Calculated properties

- wurtzite AlN [P63mc, no. 186], Y-for-Al substitution: DD-RSH-CAM distance from the Y atom to its nearest neighbour, N (charge +1) 2.13 Å, displacement of the Y atom from the lattice site (charge +1) 0.15 Å, distance from the Y atom to its nearest neighbour, N (charge 0) 2.15 Å, displacement of the Y atom from the lattice site (charge 0) 0.06 Å